DFT results

At the r²SCAN+rVV10 level, Rb₃Cu₂HgCl₉ (space group P-3m1) shows a N(EF) with SOC of 0.15 per eV per atom.
According to r2SCAN meta-GGA, HfNiAu (space group Cmcm) has a N(EF) with SOC of 0.31 per eV per atom.
At the r2SCAN meta-GGA level, YNiIr (space group Imma) shows a N(EF) with SOC of 0.77 per eV per atom and an E_coh (SOC) of 5.69 eV/atom.
According to r2SCAN meta-GGA, Ca₂IrPdAl₄ (space group Amm2) has a N(EF) with SOC of 0.43 per eV per atom.
At the r²SCAN+rVV10 level, In₂Bi (space group Cmcm) shows a N(EF) with SOC of 0.42 per eV per atom.
At the r2SCAN meta-GGA level, WPd₂Pt₂ (space group C2/m) shows a N(EF) with SOC of 0.69 per eV per atom.
According to r2SCAN meta-GGA, BaIr₂Sn₂ (space group I4/mmm) has a N(EF) with SOC of 0.27 per eV per atom.
According to r2SCAN meta-GGA, MnIr3 (space group Pmm2) has a N(EF) with SOC of 0.76 per eV per atom and an E_coh (SOC) of 5.82 eV/atom.
At the r2SCAN meta-GGA level, MgTi₂CrIr₂Al₂ (space group P-4m2) shows a N(EF) with SOC of 0.20 per eV per atom and an E_coh (SOC) of 5.00 eV/atom.
At the r2SCAN meta-GGA level, Sr₃NiSn₃ (space group C2/m) shows a N(EF) with SOC of 0.46 per eV per atom.
According to r2SCAN meta-GGA, Ta₂NbRh (space group Ama2) has a N(EF) with SOC of 0.43 per eV per atom and an E_coh (SOC) of 7.01 eV/atom.
At the r²SCAN+U level, K3FeTe2O9 (space group P-3m1) shows a N(EF) with SOC of 0.03 per eV per atom.